Computed values

Calculations on amorphous Al67Zr33 oxide with r2SCAN meta-GGA (remark: a learned potential made the glass) yield a total dielectric constant (electronic + ionic) of 13.5.
Calculations on Al0.23Ge0.17Te0.6Ox glass with r2SCAN meta-GGA (remark: a learned potential made the glass) yield a total dielectric constant (electronic + ionic) of 14.1.
With r2SCAN meta-GGA, we obtain for amorphous Si89B11 oxynitride with 10% N (remark: a learned potential made the glass) a total dielectric constant (electronic + ionic) of 4.20.
Calculations on amorphous Si28Sr26Al23Zr23 oxide with r2SCAN meta-GGA (remark: a learned potential made the glass) yield a total dielectric constant (electronic + ionic) of 10.8.
Calculations on Zr0.8Nb0.2Ox glass with r2SCAN meta-GGA (remark: a learned potential made the glass) yield a total dielectric constant (electronic + ionic) of 24.0.
Calculations on amorphous Si74B26 oxide with r2SCAN meta-GGA (remark: a learned potential made the glass) yield a total dielectric constant (electronic + ionic) of 3.73.
With r2SCAN meta-GGA, we obtain for As0.31Se0.31Ge0.26Ga0.12 glass (remark: a learned potential made the glass) a total dielectric constant (electronic + ionic) of 14.1.
With r2SCAN meta-GGA, we obtain for hafnium lanthanum zirconium oxynitride glass (Hf0.62La0.22Zr0.16O0.849N0.694) (remark: a learned potential made the glass) a total dielectric constant (electronic + ionic) of 24.0.
With r2SCAN meta-GGA, we obtain for Se0.54Si0.19S0.15Sb0.12 glass (remark: a learned potential made the glass) a total dielectric constant (electronic + ionic) of 10.4.
Calculations on Se0.3Ge0.29Sb0.24As0.17 glass with r2SCAN meta-GGA (remark: a learned potential made the glass) yield a total dielectric constant (electronic + ionic) of 23.0.
Calculations on Al0.55Ga0.33W0.12Ox glass with r2SCAN meta-GGA (remark: a learned potential made the glass) yield a total dielectric constant (electronic + ionic) of 10.1.
Calculations on Sn0.54Hf0.26Ga0.2Ox glass with r2SCAN meta-GGA (remark: a learned potential made the glass) yield a total dielectric constant (electronic + ionic) of 14.8.